Simulation summary

We ran PET-OMat-S (machine-learned potential) on trigonal Fe<sub>5</sub>Sn intermetallic (space group P-3m1, trigonal) and found that its lowest optical-branch frequency at the BZ center (negative for an imaginary mode) is 134.4 1/cm. When TiPd2 (space group I4/mmm) (+2% uniaxial strain along [100]) is calculated with HSE06 hybrid DFT, the lowest optical-branch frequency at the BZ center (negative for an imaginary mode) is 135.7 1/cm. When Li3PSe4 (space group Pmn21) (at 1.5 GPa) is calculated with r2SCAN meta-GGA, the lowest optical-branch frequency at the BZ center (negative for an imaginary mode) is 40.13 1/cm, the ε<sub>∞</sub> (isotropic average) is 4.702 and the directionally averaged long-wavelength refractive index is 2.168. We ran DFT (PBEsol) on monoclinic yttrium niobate (space group P2/c, monoclinic) and found that its lowest optical-branch frequency at the BZ center (negative for an imaginary mode) is 142.6 1/cm, its ε<sub>∞</sub> (isotropic average) is 4.982, its average lattice thermal conductivity at room temperature is 6.523 W m⁻¹ K⁻¹, its isotropic average of the lattice thermal conductivity tensor at room temperature in the absence of isotopic disorder is 6.525 W m⁻¹ K⁻¹ and its directionally averaged long-wavelength refractive index is 2.232. We ran PET-OMat-S (machine-learned potential) on HfWCu4 (space group F-43m) and found that its lowest optical-branch frequency at the BZ center (negative for an imaginary mode) is 105.1 1/cm. When monoclinic Cu<sub>5</sub>In intermetallic (space group C2/m, monoclinic) is calculated with PET-MAD-S 1.6 (machine-learned potential), the lowest optical-branch frequency at the BZ center (negative for an imaginary mode) is 91.05 1/cm. When Ga3B2As5 (space group R3m) is calculated with SevenNet-l3i5 (machine-learned potential), the lowest optical-branch frequency at the BZ center (negative for an imaginary mode) is 41.95 1/cm. When orthorhombic In<sub>3</sub>AlSbAs<sub>3</sub> (space group Pmm2, orthorhombic) (in the unit cell of In<sub>3</sub>AlSbP<sub>3</sub>) is calculated with PET-OMAD-S (machine-learned potential), the lowest optical-branch frequency at the BZ center (negative for an imaginary mode) is 36.08 1/cm. When trigonal CsRbLiInH<sub>6</sub> (space group P3m1, trigonal) (under biaxial strain of +0.8% in the (0001) plane) is calculated with DFT (PBEsol), the lowest optical-branch frequency at the BZ center (negative for an imaginary mode) is 43.73 1/cm, the ε<sub>∞</sub> (isotropic average) is 3.740, the directionally averaged long-wavelength refractive index is 1.934 and the linear birefringence (e-ray index minus o-ray index) is 0.078. We ran r²SCAN+D3(BJ) on trigonal SnMo<sub>3</sub>S<sub>6</sub>Te<sub>2</sub> (space group P3m1, trigonal) and found that its lowest optical-branch frequency at the BZ center (negative for an imaginary mode) is 10.42 1/cm. We ran r2SCAN meta-GGA on ZnCd4Se5 (space group R3m) and found that its lowest optical-branch frequency at the BZ center (negative for an imaginary mode) is 24.63 1/cm, its average lattice thermal conductivity at room temperature is 4.835 W m⁻¹ K⁻¹, its phonon thermal conductivity κ<sub>ph</sub> in the plane normal to c at room temperature is 4.866 W m⁻¹ K⁻¹ and its isotropic average of the lattice thermal conductivity tensor at room temperature in the absence of isotopic disorder is 4.931 W m⁻¹ K⁻¹. When Sr2CaTe3 (space group P-3m1) is calculated with DFT (PBEsol), the lowest optical-branch frequency at the BZ center (negative for an imaginary mode) is 66.18 1/cm, the ε<sub>∞</sub> (isotropic average) is 6.455, the average lattice thermal conductivity at room temperature is 5.763 W m⁻¹ K⁻¹, the phonon thermal conductivity κ<sub>ph</sub> in the plane normal to c at room temperature is 5.656 W m⁻¹ K⁻¹, the c-axis κ<sub>lat</sub> at room temperature is 5.978 W m⁻¹ K⁻¹ and the isotropic average of the lattice thermal conductivity tensor at room temperature in the absence of isotopic disorder is 5.923 W m⁻¹ K⁻¹.